Compound; Symmetry; System; Functional; Remark; Result
amorphous AlF3; -; ligand transfer F* + Sn(acac)2 → acac* + SnF(acac), which hands acac to a top Al atom (originally bonded to 5 F), 1.39 nm² cell; ωB97M-V//r2SCAN+rVV10; "r2SCAN+rVV10 missed its lab check on barriers; a higher saddle may lie on the way; a lower path may exist; one site of one small amorphous model; the barrier may be largely the molecule's release from another site; the saddle may be that of another motion"; "activation energy from the adsorbed state 2.27 eV; transition state energy with respect to the separated reactants -0.09 eV; reverse barrier height referenced to the adsorbed products 1.29 eV"
ordered Mg0.25Zn0.75Se; P-43m, #215; Sc replacing Zn (Sc_{Zn}), alloy with an ordered atomic arrangement; DFT (r2SCAN); -; "closest scandium–selenium distance, charge state 0 2.63 Å; displacement of Sc from the lattice site in charge state 0 0.02 Å"